Calculated properties

## Ca2LaGe4 (Immm), ion: Ge, by: vacancy, directions: 1
a learned potential (on structures that it relaxed and DFT didn't) results
diffusion barrier of germanium vacancies along the easiest route, computed with a machine-learning force field (MLFF): 0.56 eV